First-principles data

Task: estimate the r²SCAN+rVV10 result for the band of the torsion of OH bonded to Hf (mixed with the motion of the slab's own bonds; one mode per cell) at the reacting site before the step O-H* + WF6 → O-WF5* + HF on hydroxylated m-HfO2(-111) (2.3 terminal OH and 2.3 μ-OH per nm²) (cell covering 1.3 square nanometres) (remark: not checked against measurements; less sure, as it couples to atoms that were held).
Answer: IIR per cell (E ⊥ surface) 21 km/mol

Q: What does PBE0-D3(BJ)//ωB97X-D3(BJ) give for the formation of the CO⁺/Co(SiH3)(CO)3⁻ ion pair in electron collisions with free Co(SiH3)(CO)4 molecules (remark: not checked against measurements; the double hybrid and the other functionals disagree)?
A: The thermodynamic energy threshold E_thr at 0 K is 13.34 eV.

Task: estimate the CCSD(T)//ωB97X-D3(BJ) result for the gas-phase dissociative ionization e⁻ + Ru(CO)2(PH3) → Ru(CO)(PH3) + CO⁺ + 2 e⁻ (remark: not checked against measurements; a ground state's spin is unsure).
Answer: thermodynamic energy threshold E_thr at 0 K 16.05 eV

Task: estimate the transition-state theory on HSE06-D3(BJ)//r²SCAN+rVV10 result for the reaction O-H* + Al(iBu)3 → O-Al(iBu)2* + isobutane (Al(iBu)3 = triisobutylaluminium) on amorphous SiO2 film surface with an areal OH density of 4.1/nm² (supercell area 1.45 nm², p_gas = 10 Pa) (remark: r2SCAN+rVV10 missed its lab check on sticking probabilities; one patch of a glass that a learned potential made; the adsorbed and transition states count from slightly different forms of the surface; the reference surface relaxed to a lower form; the slab has a lower form).
Answer: Ea(from adsorbed state, 250 °C) in the Arrhenius rate law 0.34 eV and decadic logarithm of the rate coefficient in s⁻¹ for reaction out of the adsorbed state at 250 °C 8.4

Task: estimate the r²SCAN with semicore states result for an O atom (bonded to 4 In at 1.99 to 2.24 Å) in amorphous 5:1:6 indium-gallium-zinc oxide (quenched structure 3, no defects) (remark: such values missed their lab check; a learned potential made the glass).
Answer: ¹⁷O quadrupole coupling C_Q (eQV_zz/h) -2.56 MHz

Q: What does DFT (r2SCAN) give for an In atom (neighbours O at 2.15, 2.15, 2.15 and 2.31 Å; H at 2.19 Å; nearest metal Ga at 2.89 Å; 1.83 Å from the defect) at an O vacancy holding one H (charge 0; as H on metal; the missing O was bonded to 1 In, 2 Ga and 1 Zn; nearest metals In at 1.8 Å, Ga at 2.0 Å, Zn at 2.2 Å, Ga at 2.5 Å and Ga at 3.5 Å) in amorphous 3:2:1 indium-gallium-zinc oxide (remark: not checked against measurements; a learned potential made the glass; it may ionize in a larger cell; this method's Ga and In couplings were 30 to 70% too small in two measured radicals; the isotropic part lacks core polarization; this form is never the stable one in HSE06)?
A: The A_iso(¹¹⁵In) is 1286 MHz, the principal value of A(¹¹⁵In) with the smallest magnitude is 1239 MHz, the intermediate-magnitude principal value of the ¹¹⁵In hyperfine tensor is 1245 MHz and the strongest principal hyperfine coupling to the indium-115 nucleus is 1373 MHz.

Q: What does B2GP-PLYP-D3(BJ)//ωB97X-D3(BJ) give for the gas-phase dissociative ionization e⁻ + SiMe2(NMe2) → SiMe(NMe2) + CH3⁺ + 2 e⁻ (remark: not checked against measurements)?
A: The thermodynamic energy threshold E_thr at 0 K is 11.79 eV.

Q: What does scalar-relativistic ωB97M-V give for an isolated pair of neutral S and In atoms (lowest electronic state found, relative to the separate atoms) (remark: not checked against measurements)?
A: The interaction energy at a separation of 1.3 Å is 32.74 eV, the interaction energy at a separation of 1.4 Å is 20.69 eV, the interaction energy at a separation of 1.5 Å is 12.34 eV, the interaction energy at a separation of 1.6 Å is 6.590 eV, the interaction energy at a separation of 1.8 Å is 0.141 eV and the interaction energy at a separation of 2 Å is -2.436 eV.

Task: estimate the ωB97X-D3(BJ) result for gaseous Al(CH3CH(CH3)O)(CH3)Cl.
Answer: dipole moment μ 1.15 D

Task: estimate the optB86b-vdW on r²SCAN geometries result for Ni migration by the interstitial mechanism in TiSi2 (Fddd) (axes a < b < c) (remark: not checked against measurements).
Answer: barrier to long-range 3D migration 1.79 eV and dissolution energy of Ni at the rate-limiting saddle point (reference: bulk nickel) 2.26 eV

Q: What does B3LYP-D4/C-PCM with 12 explicit outer waters give for Cu(C2O4)(OH)(H2O)2⁻ (aq) (square pyramidal, doublet, ligand bound by 2 carboxyl O; ligand, in any protonation state: oxalate)?
A: The avg. d(Cu–O_carboxyl) is 1.998 Å, the Cu–O(H) bond length (avg.) is 1.935 Å, the average Cu–Ow bond distance is 2.197 Å, the nHB donated to outer-shell waters is 5 and the hydrogen-bond number NHB (donor: outer waters, acceptor: solute) is 7.

Q: What does DFT (r2SCAN) give for interstitial H at the threading mixed (a+c) dislocation in gallium(III) nitride (P6_3mc, hexagonal) (slip vector 1/3⟨11-23⟩, slip plane (1-100), line sense [0001], minimum-energy core found, single defect in a cell 10.4 Å long along the line)?
A: The dNN(H) at the dislocation core, q = +1 is 1.02 Å, the Loewdin partial charge of the hydrogen atom at the dislocation core, for overall defect charge +1 is 0.27 e, the distance from the dislocation core center to the most stable site, q = +1 is 3.2 Å and the percentage excess in Voronoi volume, in the pristine core, at its preferred site in charge state +1 is 9.8 %.